| compound | space group | theory | result |
|---|---|---|---|
| hexagonal Ta3V2Ge3 | P6_3/mcm, No. 193 | DFT-r2SCAN | states at the Fermi level 0.62 per eV per atom |
| monoclinic CoO2 | C2/m, No. 12 | r2SCAN+U | calculated band gap 0.00 eV |
| rhombohedral CaGa2Bi2 | R-3m, No. 166 | r2SCAN+rVV10 | resistivity times mean free path along worst axis 183 ×10⁻¹⁶ Ω m² |
| hexagonal MgNi3Si2 | P6_3/mmc, No. 194 | DFT-r2SCAN | field gradient Vzz (Mg) -0.17 ×10²¹ V/m²; field gradient's asymmetry (Mg) 0.00; quadrupole coupling size (Mg) 0.813 MHz; highest NQR line (Mg) 0.244 MHz; field gradient Vzz (Si) 3.19 ×10²¹ V/m²; field gradient's asymmetry (Si) 0.00 |
| SrCoO3 | Pna21 | r2SCAN+U | calculated band gap 1.74 eV |
| trigonal KTlNiCl6 | P-31c, No. 163 | r2SCAN+U+rVV10 | electron density of states mass 1.1 m_e; effective density of conduction states at 300 K 3.1e+19 per cm³; distance to the next conduction band of its spin 0.00 eV; distance to the conduction bottom of the other spin 0.04 eV; hole mass 7.9 m_e; hole density of states mass 8.8 m_e |
| Li4DyEr3S8 | R-3m | DFT-r2SCAN | electron effective mass 0.50 m_e |
| LaYAg2Sn2 | P3m1 | DFT-r2SCAN | states at the Fermi level per eV per atom of its element (La 5d) 0.23; states at the Fermi level per eV per atom of its element (La 4f) 0.019; states at the Fermi level per eV per atom of its element (Y 4d) 0.23; states at the Fermi level per eV per atom of its element (Ag 4d) 0.022; states at the Fermi level per eV per atom of its element (Sn 5s) 0.003; states at the Fermi level per eV per atom of its element (Sn 5p) 0.067 |
| orthorhombic Sr2GaSnTe5 | Cmc2_1, No. 36 | r2SCAN+rVV10 | formation energy -1.05 eV/atom |
| triclinic C16H12N2O2 | P-1, No. 2 | r2SCAN+rVV10 | field gradient Vzz (O) -13.8 ×10²¹ V/m²; field gradient's asymmetry (O) 0.49; quadrupole coupling size (O) 8.56 MHz; highest NQR line (O) 2.46 MHz; field gradient Vzz (N) -5.75 ×10²¹ V/m²; field gradient's asymmetry (N) 0.18 |
| rhombohedral Sr2AgRuO6 | R3, No. 146 | DFT-r2SCAN | elastic constant (C15) -1.0 GPa |
| orthorhombic Ru2PdAl3 | Cmmm, No. 65 | DFT-r2SCAN | mean interband ε2 from 800 to 2500 nm 17 |
| rhombohedral AgInSe2 | R3m, No. 160 | r2SCAN+rVV10 | interband ε2 (0.5 eV) 4.7; interband ε2 (0.75 eV) 3.1; interband ε2 (1 eV) 2.1; interband ε2 (1.25 eV) 2.0; interband ε2 (1.5 eV) 2.2; interband ε2 (2 eV) 4.0 |
| cubic Sr2MgFeO6 | Fm-3m, No. 225 | r2SCAN+U | colour CIELAB (L*) 63; colour CIELAB (a*) -4; colour CIELAB (b*) -11; colour CIELAB (C*) 12 |
| rhombohedral Ca4NiO6 | R-3c, No. 167 | r2SCAN+U | elastic constant (C11) 211 GPa; elastic constant (C12) 81.5 GPa; elastic constant (C13) 69.2 GPa; elastic constant (C33) 267 GPa; elastic constant (C44) 72.2 GPa; elastic constant (C14) 7.7 GPa |
| monoclinic RhAuSb4 | P2_1/c, No. 14 | DFT-r2SCAN | states at the Fermi level per eV per atom of its element (Rh 4d) 0.11; states at the Fermi level per eV per atom of its element (Au 5d) 0.040; states at the Fermi level per eV per atom of its element (Sb 5s) 0.020; states at the Fermi level per eV per atom of its element (Sb 5p) 0.23 |
| Pt2RhSi | Fmmm | DFT-r2SCAN | states at the Fermi level 0.76 per eV per atom |
| orthorhombic Ba4Nd2Cd3Se10 | Cmc2_1, No. 36 | r2SCAN+rVV10 | mean Bader charge (Ba) 1.46 e; mean Bader charge (Nd) 1.88 e; mean Bader charge (Cd) 0.76 e; mean Bader charge (Se) -1.19 e |
| monoclinic RbLiMg2Cl6 | C2/c, No. 15 | r2SCAN+rVV10 | volume 28.2 Å³/atom |
| Mn7F18 | P-1 | r2SCAN+U | electron effective mass 5.20 m_e |
| monoclinic La4InAl | C2/m, No. 12 | DFT-r2SCAN | log moment slope with log volume 1.68; hydrostatic bulk modulus 35.1 GPa |
| triclinic C12H26Cl2N2O2 | P-1, No. 2 | r2SCAN+rVV10 | quadrupole coupling size (N) 1.17 MHz; highest NQR line (N) 1.16 MHz; field gradient Vzz (Cl) 1.53 ×10²¹ V/m²; field gradient's asymmetry (Cl) 0.62; quadrupole coupling size (Cl) 3.03 MHz; highest NQR line (Cl) 1.61 MHz |
| Ti2ReHg | P4/mmm | DFT-r2SCAN | interband ε2 (0.5 eV) 19; interband ε2 (0.75 eV) 19; interband ε2 (1 eV) 24; interband ε2 (1.25 eV) 23; interband ε2 (1.5 eV) 25; interband ε2 (2 eV) 19 |
| orthorhombic K5Tl3O | Cmcm, No. 63 | DFT-r2SCAN | electron mass (along c) 0.40 m_e; electron mass (along b) 0.62 m_e; electron mass (along a) 0.87 m_e |